First-principles data

| Formula | Space group | Case | Functional | Remark | Result |
|---|---|---|---|---|---|
| HfZrO4 | Pc | N on O's site next to Sr on Hf's site, polar orthorhombic phase, Hf and Zr in alternate (001) planes, charge 0, at a 3-fold site of O, C1 symmetry, local vibrational mode: the only one, mainly a stretch of O-N | r2SCAN meta-GGA | its lab check passed, but had no case like this | Δω_harm (¹⁴N → ¹⁵N at the defect N) -18.0 cm^-1; ¹⁶O → ¹⁸O isotope shift of the harmonic frequency for an O atom 1.39 Å from the defect N atom -26.0 cm^-1 |
| bixbyite In₂O₃ | - | (Hᵢ–Fᵢ) defect complex, charge 0, C1 symmetry, local vibrational mode: the 3rd highest of 6, a bend or wag of H across its bond to O | r2SCAN meta-GGA | - | ¹⁶O → ¹⁸O isotope shift of the harmonic frequency for an O atom 0.98 Å from the defect H atom -1.9 cm^-1 |
| α-quartz SiO2 | P3221 | B on Si's site next to C on Si's site, charge 0, C1 symmetry, local vibrational mode: the 2nd highest of 6 | r2SCAN meta-GGA | its lab check passed, but had no case like this | harmonic vibrational frequency shift on substituting ¹⁰B for the defect's ¹¹B 37.7 cm^-1 |
| 4H-SiC | P6₃mc | (Oᵢ–As_Si) defect complex, 4H polytype, charge +1, C1 symmetry, local vibrational mode: the only one, an asymmetric C-O-Si stretch | r2SCAN meta-GGA | - | harmonic wavenumber shift Δν on substituting ¹⁸O for ¹⁶O at the defect's oxygen site -44.0 cm^-1; harmonic wavenumber shift on replacing ¹²C with ¹³C at a neighboring site 1.38 Å from the defect O atom -17.0 cm^-1 |
| zinc-blende GaAs | F4̄3m | (V_As–N_As) defect complex, charge -1, C1 symmetry, local vibrational mode: the 3rd highest of 3 | r2SCAN meta-GGA | - | Δω_harm (¹⁴N → ¹⁵N at the defect N) -12.8 cm^-1 |
| wurtzite GaN | P63mc | B on Ga's site next to F on N's site, charge 0, C3v symmetry, local vibrational mode: the 2nd highest of 5, 2-fold degenerate | r2SCAN meta-GGA | may lie within the host's longitudinal optical band | harmonic vibrational frequency shift on substituting ¹⁰B for the defect's ¹¹B 21.4 cm^-1 |
| beta-Si₃N₄ | - | (Mg_Si–C_Si) defect complex, charge -1, C1 symmetry, local vibrational mode: the 2nd highest of 3 found about its light atoms | r2SCAN meta-GGA | further local modes may be missing | harmonic isotopic shift Δν relative to ¹²C on ¹³C labeling of the defect's C atom -20.8 cm^-1; harmonic wavenumber shift Δν for ¹⁵N-for-¹⁴N substitution at one nitrogen atom 1.40 Å from the defect's carbon -5.2 cm^-1 |
| β-Ga2O3 | C2/m | Be on Ga's site next to interstitial H, charge +1, at a 4-fold site of Ga, C1 symmetry, local vibrational mode: the 2nd highest of 3, a bend or wag of H across its bond to O | r2SCAN meta-GGA | a nearby empty level may soften the modes too much | ¹⁶O → ¹⁸O isotope shift of the harmonic frequency for an O atom 0.97 Å from the defect H atom -1.8 cm^-1 |
| monoclinic HfO2 | P21/c | N on O's site next to N on O's site, charge +3, at a 3-fold site of O, C1 symmetry, local vibrational mode: the only one, mainly a stretch of N-N | r2SCAN meta-GGA | its lab check passed, but had no case like this | Δω_harm (¹⁴N → ¹⁵N at both defect N sites) -63.5 cm^-1 |
| indium gallium zinc oxide InGaZnO₄ | P2/m | (Hᵢ–N_O) defect complex, Ga and Zn ordered in rows, charge 0, Cs symmetry, local vibrational mode: the highest of 3, mainly a stretch of N-H | r2SCAN meta-GGA | - | Δω_harm (H→D at the defect) -957.6 cm^-1; ratio of harmonic wavenumbers before and after replacing the H atom in the defect with deuterium 1.374; Δω_harm (¹⁴N → ¹⁵N at the defect N) -6.7 cm^-1 |
| zinc-blende SiGe | - | (Oᵢ–Hᵢ) defect complex, an ordered alloy, charge -1, Cs symmetry, local vibrational mode: the 3rd highest of 8, shared by the defect's O and H | r2SCAN meta-GGA | - | harmonic wavenumber shift Δν on substituting ¹⁸O for ¹⁶O at the defect's oxygen site -27.1 cm^-1; ²⁸Si→³⁰Si isotope shift of the harmonic frequency for one Si atom 1.60 Å from the defect's H -7.3 cm^-1 |
| baddeleyite (ZrO₂) | - | (Ta_Zr–C_O) defect complex, charge -1, at a 4-fold site of O, C1 symmetry, local vibrational mode: the only one, mainly a stretch of Ta-C | r2SCAN meta-GGA | its lab check passed, but had no case like this | harmonic isotopic shift Δν relative to ¹²C on ¹³C labeling of the defect's C atom -28.0 cm^-1 |
| diamond cubic Si | Fd-3m | interstitial C next to interstitial N, charge -1, Cs symmetry, local vibrational mode: the highest of 6, mainly a stretch of Si-C | r2SCAN meta-GGA | - | Δω_harm (¹⁴N → ¹⁵N at the defect N) -3.6 cm^-1; harmonic isotopic shift Δν relative to ¹²C on ¹³C labeling of the defect's C atom -34.1 cm^-1; ²⁸Si→³⁰Si isotope shift of the harmonic frequency for one Si atom 1.77 Å from the defect's C -2.5 cm^-1 |
| C-type Y₂O₃ | - | Hᵢ, charge -1, C3 symmetry, local vibrational mode: the 2nd highest of 2 | r2SCAN meta-GGA | - | Δω_harm (H→D at the defect) -267.0 cm^-1; ratio of harmonic wavenumbers before and after replacing the H atom in the defect with deuterium 1.368 |
| corundum (Al₂O₃) | - | (Hᵢ–Mg_Al) defect complex, charge +2, C1 symmetry, local vibrational mode: the 2nd highest of 3, a bend or wag of H across its bond to O | r2SCAN meta-GGA | - | Δω_harm (H→D at the defect) -337.0 cm^-1; ratio of harmonic wavenumbers before and after replacing the H atom in the defect with deuterium 1.364; ¹⁶O → ¹⁸O isotope shift of the harmonic frequency for an O atom 1.00 Å from the defect H atom -2.1 cm^-1 |
| MgO | Fm-3m | B on Mg's site next to interstitial H, charge 0, C3v symmetry, local vibrational mode: the 4th highest of 4, 2-fold degenerate | r2SCAN meta-GGA | its lab check passed, but had no case like this | harmonic vibrational frequency shift on substituting ¹⁰B for the defect's ¹¹B 20.6 cm^-1 |
| zinc-blende InP | - | (Si_In–P_In) defect complex, charge +1, Cs symmetry, local vibrational mode: the 2nd highest of 10 found about its light atoms | r2SCAN meta-GGA | the defect has a further local mode, which wasn't calculated; further local modes may be missing | change in harmonic wavenumber when the defect's silicon-28 atom is replaced by silicon-30 -7.6 cm^-1 |
| anatase TiO2 | I41/amd | interstitial H next to interstitial H, charge +2, C2h symmetry, local vibrational mode: the 2nd highest of 4, shared by the defect's H and H | r2SCAN meta-GGA | - | Δω_harm (H → D at both defect H atoms) -974.3 cm^-1; harmonic H/D frequency ratio with both H atoms of the defect replaced by D 1.375; ¹⁶O → ¹⁸O isotope shift of the harmonic frequency for an O atom 0.98 Å from the defect H atom -10.7 cm^-1 |
| α-Ge | - | (Si_Ge–N_Ge) defect complex, at the measured lattice, charge 0, Cs symmetry, local vibrational mode: the 2nd highest of 5 | r2SCAN meta-GGA | - | Δω_harm (¹⁴N → ¹⁵N at the defect N) -14.1 cm^-1; change in harmonic wavenumber when the defect's silicon-28 atom is replaced by silicon-30 -1.4 cm^-1 |
| zinc-blende AlAs | F-43m | interstitial H, charge +1, Cs but nearly C3v symmetry, local vibrational mode: the 3rd highest of 6 | r2SCAN meta-GGA | less sure, as it changed much in a smaller cell; may lie within the host's longitudinal optical band | Δω_harm (H→D at the defect) -8.7 cm^-1; ratio of harmonic wavenumbers before and after replacing the H atom in the defect with deuterium 1.021 |